DFT results

* adsorbate-free Co(0001), surface Co atom (bonded to H and 9 Co, and to B of the adsorbate; level with the adsorbate-free surface's top heavy atom; one of 2 alike) beside reacted B2H6 (split into B2H5 (on Co) and H (on Co)), 1.19 nm⁻² coverage: PBEsol ΔSCF on r2SCAN+rVV10 geometries (remark: its lab check passed, but had no case like this; its calibration, in a metal, may not carry over; other products may be lower; about the mean of a spin-split line) BE(Co 2p3/2) relative to the Fermi edge with single-line experimental calibration 778.33 eV